Computed values

L12 MnNi3 (space group Pm-3m), -2% uniaxial strain along [001]
functional: PBEsol+DMFT
largest long-lived d-shell local moment in the paramagnetic state: 3.424 μ_B
largest instantaneous d-shell magnetic moment: 3.608 μ_B

TaNbV2C3 (space group R3m)
functional: PBEsol+DMFT
largest long-lived d-shell local moment in the paramagnetic state: 0.160 μ_B
largest instantaneous d-shell magnetic moment: 1.762 μ_B
m*/m$_{band}$: 1.132

VZn$_{2}$Al (space group P4/mmm)
functional: PBEsol+DMFT
largest long-lived d-shell local moment in the paramagnetic state: 0.308 μ_B
largest instantaneous d-shell magnetic moment: 1.951 μ_B
m*/m$_{band}$: 1.341

ScTiCu$_{4}$GaAl (space group P4/mmm)
functional: PBEsol+DMFT
largest long-lived d-shell local moment in the paramagnetic state: 0.083 μ_B
largest instantaneous d-shell magnetic moment: 1.645 μ_B
m*/m$_{band}$: 1.068

AgNiP (space group F-43m)
functional: PBEsol+DMFT
largest long-lived d-shell local moment in the paramagnetic state: 0.122 μ_B
largest instantaneous d-shell magnetic moment: 1.011 μ_B
m*/m$_{band}$: 1.419

Hf$_{2}$AgNi (space group Amm2)
functional: PBEsol+DMFT
largest long-lived d-shell local moment in the paramagnetic state: 0.073 μ_B
largest instantaneous d-shell magnetic moment: 1.049 μ_B
m*/m$_{band}$: 1.073

A15 Nb$_{3}$Te
functional: PBEsol+DMFT
largest long-lived d-shell local moment in the paramagnetic state: 0.041 μ_B
largest instantaneous d-shell magnetic moment: 1.736 μ_B
m*/m$_{band}$: 1.099

CuPdAs (space group F$\bar{4}$3m)
functional: PBEsol+DMFT
largest long-lived d-shell local moment in the paramagnetic state: 0.019 μ_B
largest instantaneous d-shell magnetic moment: 0.757 μ_B
m*/m$_{band}$: 1.022

Ni$_{4}$Ag (space group C2/m)
functional: PBEsol+DMFT
largest long-lived d-shell local moment in the paramagnetic state: 0.373 μ_B
largest instantaneous d-shell magnetic moment: 1.045 μ_B
m*/m$_{band}$: 2.588

Sc$_{4}$Pd$_{3}$PtBi$_{4}$ (space group P$\bar{4}$3m)
functional: PBEsol+DMFT
largest long-lived d-shell local moment in the paramagnetic state: 0.000 μ_B
largest instantaneous d-shell magnetic moment: 0.710 μ_B

NiSe (space group P4$_{2}$/mmc)
functional: PBEsol+DMFT
largest long-lived d-shell local moment in the paramagnetic state: 0.174 μ_B
largest instantaneous d-shell magnetic moment: 0.967 μ_B
m*/m$_{band}$: 1.596

Heusler FeCo$_{2}$Ga, -0.75% strain applied along the [111] axis
functional: PBEsol+DMFT
largest long-lived d-shell local moment in the paramagnetic state: 2.597 μ_B
largest instantaneous d-shell magnetic moment: 2.798 μ_B

NiTaO$_{4}$ (space group I$\bar{4}$m2)
functional: PBEsol+DMFT
largest long-lived d-shell local moment in the paramagnetic state: 0.653 μ_B
largest instantaneous d-shell magnetic moment: 1.400 μ_B
m*/m$_{band}$: 2.601

TiO (space group P-62m), +4.5% biaxial strain in the (0001) plane
functional: PBEsol+DMFT
largest long-lived d-shell local moment in the paramagnetic state: 0.076 μ_B
largest instantaneous d-shell magnetic moment: 1.479 μ_B
m*/m$_{band}$: 1.248

Y$_{4}$Co$_{2}$Pt$_{2}$BC (space group I4/mmm)
functional: PBEsol+DMFT
largest long-lived d-shell local moment in the paramagnetic state: 0.351 μ_B
largest instantaneous d-shell magnetic moment: 1.490 μ_B
m*/m$_{band}$: 1.341

Ti$_{2}$Sn (space group I4/mmm), applied [001]–[100] shear of +3.6%
functional: PBEsol+DMFT
largest long-lived d-shell local moment in the paramagnetic state: 0.198 μ_B
largest instantaneous d-shell magnetic moment: 1.683 μ_B
m*/m$_{band}$: 1.229